{"formula": "monoclinic hafnium dioxide", "sg": "P21/c", "case": "Li_{i}-La_{Hf} associate, charge +1, spin 1/2, about C1 symmetry, nucleus: O with 3 Hf at 2.03 to 2.13 Å, 2.74 Å from the atom with the most spin", "xc": "HSE", "isotropic ¹⁷O hyperfine coupling a [MHz]": -4.25, "axial ¹⁷O hyperfine coupling b (A∥ = a + 2b) [MHz]": -4.08, "net spin on the atom (in its Voronoi cell) [electrons]": 0.022, "net s spin on the atom (in its PAW sphere) [electrons]": 0.001, "net p spin on the atom (in its PAW sphere) [electrons]": 0.019}
{"formula": "sapphire (aluminium oxide)", "case": "point defect Ag_{Al}, charge 0, spin 1, about C3 symmetry, nucleus: O with 4 Al at 1.85 to 1.97 Å, 4.73 Å from the atom with the most spin, mean of 3 alike", "xc": "PBEsol on HSE06 geometries", "isotropic ¹⁷O hyperfine coupling a [MHz]": -1.59, "axial ¹⁷O hyperfine coupling b (A∥ = a + 2b) [MHz]": -1.36, "quadrupole coupling eQVzz/h of ¹⁷O [MHz]": 2.27, "net spin on the atom (in its Voronoi cell) [electrons]": 0.016}
{"formula": "hafnium zirconate (HfZrO4)", "sg": "Pc", "case": "Y_{Zr}-Ti_{Hf} associate, polar orthorhombic phase, Hf and Zr in alternate (001) planes, charge 0, spin 1/2, about C1 symmetry, nucleus: O with 2 Hf at 2.02 to 2.19 Å and 1 Zr at 2.16 Å, 4.96 Å from the atom with the most spin", "xc": "HSE", "remark": "a lower, rearranged state exists", "isotropic ¹⁷O hyperfine coupling a [MHz]": -4.21, "axial ¹⁷O hyperfine coupling b (A∥ = a + 2b) [MHz]": -3.99, "quadrupole coupling eQVzz/h of ¹⁷O [MHz]": 1.77, "field-gradient asymmetry η": 0.42, "net spin on the atom (in its Voronoi cell) [electrons]": 0.022, "net s spin on the atom (in its PAW sphere) [electrons]": 0.001}
{"formula": "monoclinic zirconium oxide", "case": "Hf_{Zr}-Ga_{Zr} associate, charge 0, spin 1/2, about C1 symmetry, nucleus: O with 3 Zr at 2.03 to 2.18 Å, 2.93 Å from the atom with the most spin", "xc": "r²SCAN on HSE06 geometries", "remark": "a lower, rearranged state exists; in a test radical the isotropic part was over 25% off the all-electron value", "isotropic ¹⁷O hyperfine coupling a [MHz]": -5.79, "axial ¹⁷O hyperfine coupling b (A∥ = a + 2b) [MHz]": -5.85}
{"formula": "rock-salt magnesia", "case": "point defect Sc_{Mg}, charge 0, spin 1/2, about D4h symmetry, nucleus: O with 6 Mg at 2.10 to 2.11 Å, 3.64 Å from the atom with the most spin, mean of 8 alike", "xc": "PBEsol on HSE06 geometries", "remark": "not a gapped ground state in this method", "isotropic ¹⁷O hyperfine coupling a [MHz]": -17.1, "axial ¹⁷O hyperfine coupling b (A∥ = a + 2b) [MHz]": -0.12, "quadrupole coupling eQVzz/h of ¹⁷O [MHz]": 0.10, "net spin on the atom (in its Voronoi cell) [electrons]": 0.004}